First-principles data

KScSeS (R3m) | HSE06 | computed band gap: 2.4 eV
Li2Fe2O3 (C2) | r2SCAN+U+rVV10 | computed band gap: 2.4 eV